First-principles data

r2SCAN run on aluminum at the sigma-3 (110) CSL twist boundary of body-centred cubic Mo, substituting on the most compressed Mo site, one solute atom per 0.84 nm² (remark: this method missed its lab check) finished: dopant or impurity segregation energy, bulk Mo substitutional site as zero (negative if trapped) = 0.12 eV
r2SCAN run on Ge segregated to the coincidence interface between Mo(001) and TiN(001), one solute atom per 0.79 nm², matched at 8:9 surface cells, rotated by 45°, TiN strained by -0.7% and -0.7% (remark: not checked against measurements; an idealized interface, with no sites tried inside the TiN) finished: lowest segregation energy, referenced to a substitutional site in bulk Mo (negative values favour segregation) = -1.87 eV
RPBE run on Al at the coincidence-site interface formed by Mo(110) and wurtzite-type AlN(0001̄) with N termination, one solute atom per 0.84 nm², matched at 6:5 surface cells, rotated by 19.5°, AlN strained by 1.4% and -0.6% (remark: not checked against measurements; an idealized interface, with no sites tried inside the AlN) finished: lowest segregation energy, referenced to a substitutional site in bulk Mo (negative values favour segregation) = -0.21 eV
r2SCAN run on interfacial Mn in the Mo(110)/Al₂O₃(0001) coincidence interface (alpha polymorph of Al₂O₃, Al-terminated), substituting on the most compressed Mo site, one solute atom per 0.77 nm², matched at 11:4 surface cells, rotated by 7.1°, Al2O3 strained by 2.4% and -3.9% (remark: not checked against measurements; an idealized interface, with no sites tried inside the Al2O3; the cell's two interfaces act on each other across the thin layer) finished: dopant or impurity segregation energy, bulk Mo substitutional site as zero (negative if trapped) = -0.54 eV
RPBE run on S at the coincidence interface of Mo(110) with Ru(0001), one solute atom per 1.05 nm², matched at 15:16 surface cells, rotated by 24.7°, Ru strained by 3% and 0.9% (remark: not checked against measurements; an idealized interface, with no sites tried inside the Ru) finished: lowest segregation energy, referenced to a substitutional site in bulk Mo (negative values favour segregation) = -1.23 eV